{"compound": "H3O⁺-promoted acid hydrolysis of the Si-Cl bond of the halogen-etched Si model cluster Si(SiH3)3-Cl in water", "system": "etchant 1 mol dm⁻³, 1 additional explicit solvent water, direct route with no adduct", "method": "LC-ωPBE-D3(BJ)/SMD//B3LYP-D4", "remark": "this method missed its lab check; rough, as its top isn't a saddle; with so few waters the barrier may be far off", "overall free-energy barrier ΔG‡ (25 °C, largest climb from the reactants or any earlier minimum) [kJ/mol]": 119.0, "log10 k (Eyring, per bond, k in s⁻¹, 25 °C, 1 M etchant)": -8.1}
{"compound": "breaking of the silicon-silicon bond in SiH2(OH)-SiH3 (a molecular model of silicon) by the NH2O⁻ ion in water", "system": "3 extra explicit H2O, [etchant] = 1 M, associative alternative to the lowest pathway found", "method": "DLPNO-CCSD(T)/CBS//B3LYP-D4 plus ωB97M-V/SMD solvation", "remark": "this method missed its lab check", "overall free-energy barrier ΔG‡ (25 °C, largest climb from the reactants or any earlier minimum) [kJ/mol]": 36.6}
{"compound": "HF-assisted hydrolysis of the B–F bond of [BF3-F]⁻ in aqueous solution", "system": "direct mechanism with no adduct intermediate, 3 additional explicit waters, etchant concentration 1 mol/L", "method": "PBE0-D3(BJ)/SMD//B3LYP-D4", "remark": "this method missed its lab check", "overall free-energy barrier ΔG‡ (25 °C, largest climb from the reactants or any earlier minimum) [kJ/mol]": 146.6, "log10 k (Eyring, per bond, k in s⁻¹, 25 °C, 1 M etchant)": -12.9}
{"compound": "aqueous cleavage of the Ga-O bond of Ga(OH)2(H2O)-OIn(OH)2(H2O) (a cluster model of an oxide of In, Ga, Zn or Sn, such as IGZO or ITO) by H2O2 (keeping its O-O bond)", "system": "microsolvated by 3 extra waters, 1 mol/L etchant, metal binds the entering ligand first", "method": "ωB97M-V/C-PCM//B3LYP-D4", "remark": "this method missed its lab check; the metal has fewer neighbors than in many solids, so may react far more easily than its film; the metal may hold too few waters; ωB97M-V's barriers on metals are below measured ones; forms with a further bridge, which can be much lower, were left out", "overall free-energy barrier ΔG‡ (25 °C, largest climb from the reactants or any earlier minimum) [kJ/mol]": 48.8, "log10 k (Eyring, per bond, k in s⁻¹, 25 °C, 1 M etchant)": 4.2}
{"compound": "the aqueous oxidation of the Si-H bond of SiH(NH2)2-H (a cluster model of hydrogen-rich nitride or polysilazane) by H2O2", "system": "3 further explicit waters, etchant at 1 mol/L, multistep oxidation", "method": "ωB97M-V/SMD//B3LYP-D4", "remark": "this method missed its lab check", "overall free-energy barrier ΔG‡ (25 °C, largest climb from the reactants or any earlier minimum) [kJ/mol]": 66.7, "log10 k (Eyring, per bond, k in s⁻¹, 25 °C, 1 M etchant)": 1.1, "common logarithm of the per-bond second-order rate constant k2 in L mol⁻¹ s⁻¹ (Eyring theory, 25 °C, infinite dilution)": 1.1}
{"compound": "aqueous cleavage of the Si-Si bond of Si(OH)-Si at a corner of a ten-atom cage cut from silicon and capped with H, as on a (111) face (a cluster model of silicon) by F⁻ with NH4⁺", "system": "extra explicit H2O: 3, etchant: 1 mol/L, preassociated, mechanism: associative", "method": "ωB97M-V/SMD//B3LYP-D4", "remark": "this method missed its lab check", "overall free-energy barrier ΔG‡ (25 °C, largest climb from the reactants or any earlier minimum) [kJ/mol]": 68.2, "log₁₀(k_TST/s⁻¹) per bond (25 °C, [preassociated etchant] = 1 M)": 0.8}
{"compound": "Si–H bond cleavage in the silicon cluster model Si(SiH3)3-H by HF2⁻ in aqueous solution", "system": "extra explicit waters: 6, etchant: 1 M, mechanism: associative", "method": "PBE0-D3(BJ)/SMD//B3LYP-D4", "remark": "this method missed its lab check", "overall free-energy barrier ΔG‡ (25 °C, largest climb from the reactants or any earlier minimum) [kJ/mol]": 101.1, "log10 k (Eyring, per bond, k in s⁻¹, 25 °C, 1 M etchant)": -4.9}
{"compound": "H3O⁺-mediated Si–N hydrolysis in the SiN_x cluster model Si(OH)3-NHSiH3 in aqueous acid", "system": "extra explicit waters: 2, etchant: 1 M, mechanism: associative", "method": "PBE0-D3(BJ)/SMD//B3LYP-D4", "remark": "this method missed its lab check; ωB97M-V's Si-N barriers are far below those from measured etch rates", "overall free-energy barrier ΔG‡ (25 °C, largest climb from the reactants or any earlier minimum) [kJ/mol]": 35.9, "log10 k (Eyring, per bond, k in s⁻¹, 25 °C, 1 M etchant)": 6.5}
{"compound": "Si-H bond of Si(OSiH3)2(SiH3)-H, a model cluster for native silicon oxide, oxidized by aqueous H2O2 with added HF", "system": "explicit solvation +3 H2O, 1 M etchant, components pre-bound, alternative to the lowest path located, one-step oxidation", "method": "PBE0-D3(BJ)/SMD//B3LYP-D4", "remark": "this method missed its lab check", "overall free-energy barrier ΔG‡ (25 °C, largest climb from the reactants or any earlier minimum) [kJ/mol]": 126.9}
{"compound": "cleavage of the Ge–O bond by HF in water for the Ge(OH)3-OGe(OH)3 cluster model of GeO2", "system": "extra explicit waters: 2, etchant: 1 M, mechanism: associative", "method": "LC-ωPBE-D3(BJ)/SMD//B3LYP-D4", "remark": "this method missed its lab check", "overall free-energy barrier ΔG‡ (25 °C, largest climb from the reactants or any earlier minimum) [kJ/mol]": 46.5, "log10 k (Eyring, per bond, k in s⁻¹, 25 °C, 1 M etchant)": 4.6}
{"compound": "Si–Si bond rupture in aqueous medium with F⁻ as the etching species (silicon represented by the cluster SiH2(SiH3)–SiH3)", "system": "4 extra explicit H2O, [etchant] = 1 M, associative alternative to the lowest pathway found", "method": "PBE0-D3(BJ)/SMD//B3LYP-D4", "remark": "this method missed its lab check", "overall free-energy barrier ΔG‡ (25 °C, largest climb from the reactants or any earlier minimum) [kJ/mol]": 119.9}
{"compound": "Sn-O cleavage by aqueous acetic acid in a Sn(OH)3-OSn(OH)3 cluster representing SnO2", "system": "microsolvated by 3 extra waters, 1 mol/L etchant, metal binds the entering ligand first", "method": "PBE0-D3(BJ)/SMD//B3LYP-D4", "remark": "this method missed its lab check; the metal has fewer neighbors than in many solids, so may react far more easily than its film; the metal may hold too few waters; ωB97M-V's barriers on metals are below measured ones; forms with a further bridge, which can be much lower, were left out", "Gibbs energy of activation at 25 °C taken as the largest increase from the reactants or any preceding minimum on or off the reaction path [kJ/mol]": 44.4, "log10 k (Eyring, per bond, k in s⁻¹, 25 °C, 1 M etchant)": 5.0}
{"compound": "Zr–O cleavage reaction Zr(OH)3–OSi(OH)3 + H2O2 in water (zirconium silicate cluster model, O–O bond unbroken)", "system": "microsolvated by 3 extra waters, 1 mol/L etchant, metal binds the entering ligand first", "method": "LC-ωPBE-D3(BJ)/SMD//B3LYP-D4", "remark": "this method missed its lab check; the metal has fewer neighbors than in many solids, so may react far more easily than its film; the metal may hold too few waters; ωB97M-V's barriers on metals are below measured ones; forms with a further bridge, which can be much lower, were left out", "overall free-energy barrier ΔG‡ (25 °C, largest climb from the reactants or any earlier minimum) [kJ/mol]": 54.9, "log10 k (Eyring, per bond, k in s⁻¹, 25 °C, 1 M etchant)": 3.2}
{"compound": "aqueous cleavage of the Ga-N bond of GaF2(H2O)-NHGa(OH)2(H2O) (a cluster model of GaN) by H2O2 (keeping its O-O bond)", "system": "explicit solvation by 3 extra H2O, etchant conc. 1 M, alternate mechanism to the lowest found, via initial addition of the new ligand to the metal", "method": "PBE0-D3(BJ)/SMD//B3LYP-D4", "remark": "this method missed its lab check; the metal has fewer neighbors than in many solids, so may react far more easily than its film; the metal may hold too few waters; ωB97M-V's barriers on metals are below measured ones; forms with a further bridge, which can be much lower, were left out", "overall free-energy barrier ΔG‡ (25 °C, largest climb from the reactants or any earlier minimum) [kJ/mol]": 69.6}
{"compound": "the aqueous cleavage of the Ge-O bond of Ge(GeH3)(OH)2-OGeH3 (a cluster model of germanium's native oxide) by water", "system": "3 further explicit waters, in pure water, an alternative to the lowest path found, associative path", "method": "r2SCAN-D4/SMD//B3LYP-D4", "remark": "this method missed its lab check", "overall free-energy barrier ΔG‡ (25 °C, largest climb from the reactants or any earlier minimum) [kJ/mol]": 73.5}
{"compound": "H2SO5-driven aqueous oxidation of the Si-C bond of the cluster Si(OH)2F-CH2SiH3, modelling SiC or SiCO", "system": "+3 explicit H2O, [preassociated etchant] = 1 M, stepwise oxidation", "method": "PBE0-D3(BJ)/SMD//B3LYP-D4", "remark": "this method missed its lab check", "overall free-energy barrier ΔG‡ (25 °C, largest climb from the reactants or any earlier minimum) [kJ/mol]": 117.5, "log₁₀(k_TST/s⁻¹) per bond (25 °C, [preassociated etchant] = 1 M)": -7.8}
{"compound": "Ge–Si bond oxidation in Ge(OH)3-SiH3 (SiGe cluster model) by aqueous H2SO5", "system": "+3 explicit H2O, [preassociated etchant] = 1 M, stepwise oxidation", "method": "ωB97M-V/SMD//B3LYP-D4", "remark": "this method missed its lab check; ωB97M-V's barriers for Ge and SiGe are far above those from measured etch rates", "overall free-energy barrier ΔG‡ (25 °C, largest climb from the reactants or any earlier minimum) [kJ/mol]": 70.1, "log₁₀(k_TST/s⁻¹) per bond (25 °C, [preassociated etchant] = 1 M)": 0.5}
{"compound": "cleavage of the Si–O bond by HF in water for the SiF3-OSiH3 cluster model of SiO2", "system": "extra explicit waters: 2, etchant: 1 M, mechanism: associative", "method": "ωB97M-V/C-PCM//B3LYP-D4", "remark": "this method missed its lab check", "overall free-energy barrier ΔG‡ (25 °C, largest climb from the reactants or any earlier minimum) [kJ/mol]": 59.1, "log10 k (Eyring, per bond, k in s⁻¹, 25 °C, 1 M etchant)": 2.4}
{"compound": "breaking of the Si–O bond by aqueous H3PO4 in a Si(OSiH3)2(NH2)-OSiH3 cluster representing silicon oxynitride", "system": "extra explicit waters: 3, etchant: 1 M, mechanism: associative", "method": "PBE0-D3(BJ)/SMD//B3LYP-D4", "remark": "this method missed its lab check; probably overstates the barrier, as another protonated group would leave first; rough, as its top isn't a saddle", "overall free-energy barrier ΔG‡ (25 °C, largest climb from the reactants or any earlier minimum) [kJ/mol]": 46.8, "log10 k (Eyring, per bond, k in s⁻¹, 25 °C, 1 M etchant)": 4.6}
{"compound": "Sn–O bond cleavage in the Sn(OH)3–OGa(OH)2(H2O) cluster (model of oxides of In, Ga, Zn or Sn such as IGZO or ITO) by aqueous HF2⁻", "system": "microsolvated by 3 extra waters, 1 mol/L etchant, metal binds the entering ligand first", "method": "LC-ωPBE-D3(BJ)/SMD//B3LYP-D4", "remark": "this method missed its lab check; the metal has fewer neighbors than in many solids, so may react far more easily than its film; the metal may hold too few waters; ωB97M-V's barriers on metals are below measured ones; forms with a further bridge, which can be much lower, were left out", "overall free-energy barrier ΔG‡ (25 °C, largest climb from the reactants or any earlier minimum) [kJ/mol]": 37.7, "log10 k (Eyring, per bond, k in s⁻¹, 25 °C, 1 M etchant)": 6.2}
{"compound": "the aqueous oxidation of the Ge-H bond of GeH(GeH3)(OH)-H (a cluster model of germanium) by H2O2", "system": "3 further explicit waters, etchant at 1 mol/L, an alternative to the lowest path found, one-step oxidation", "method": "LC-ωPBE-D3(BJ)/SMD//B3LYP-D4", "remark": "this method missed its lab check; ωB97M-V's barriers for Ge and SiGe are far above those from measured etch rates", "overall free-energy barrier ΔG‡ (25 °C, largest climb from the reactants or any earlier minimum) [kJ/mol]": 183.9}
{"compound": "H2O2-mediated Ta–O bond scission in the Ta2O5 model cluster TaO(OH)2-OTaO(OH)2 in water without cleavage of the etchant's O–O bond", "system": "microsolvated by 3 extra waters, 1 mol/L etchant, metal binds the entering ligand first", "method": "LC-ωPBE-D3(BJ)/SMD//B3LYP-D4", "remark": "this method missed its lab check; the metal has fewer neighbors than in many solids, so may react far more easily than its film; the metal may hold too few waters; ωB97M-V's barriers on metals are below measured ones; forms with a further bridge, which can be much lower, were left out", "Gibbs energy of activation at 25 °C taken as the largest increase from the reactants or any preceding minimum on or off the reaction path [kJ/mol]": 72.1, "log10 k (Eyring, per bond, k in s⁻¹, 25 °C, 1 M etchant)": 0.2}
{"compound": "the aqueous cleavage of the Si-Ge bond of Si(OH)-Ge at a corner of a ten-atom cage cut from silicon and capped with H, as on a (111) face, with Si elsewhere (a cluster model of SiGe) by water", "system": "3 further explicit waters, in pure water, direct path with no adduct", "method": "PBE0-D3(BJ)/SMD//B3LYP-D4", "remark": "this method missed its lab check; ωB97M-V's barriers for Ge and SiGe are far above those from measured etch rates", "overall free-energy barrier ΔG‡ (25 °C, largest climb from the reactants or any earlier minimum) [kJ/mol]": 77.0, "log10 k (Eyring, per bond, k in s⁻¹, 25 °C, pure water)": -0.7}
{"compound": "W–N bond scission by HCl(aq) in the WO2(OH)-NHWO2OH cluster model of an oxidized W nitride surface", "system": "3 additional explicit water molecules, 1 M preassociated etchant, incoming ligand binds to the metal first", "method": "ωB97M-V/SMD//B3LYP-D4", "remark": "this method missed its lab check; the metal has fewer neighbors than in many solids, so may react far more easily than its film; the metal may hold too few waters; ωB97M-V's barriers on metals are below measured ones; forms with a further bridge, which can be much lower, were left out", "overall free-energy barrier ΔG‡ (25 °C, largest climb from the reactants or any earlier minimum) [kJ/mol]": 29.4, "log₁₀(k_TST/s⁻¹) per bond (25 °C, [preassociated etchant] = 1 M)": 7.6}